Computed values

| crystal | symmetry | case | theory | adsorption energy of OH by RPBE [eV] |
|---|---|---|---|---|
| tetragonal TaCuGa2 | P4/mmm, No. 123 | (1 0 0)-oriented surface | RPBE | -1.06 |
| trigonal Zr4Pt13Au3 | P-3m1, No. 164 | (0001)-oriented surface, slab: large | RPBE | 1.20 |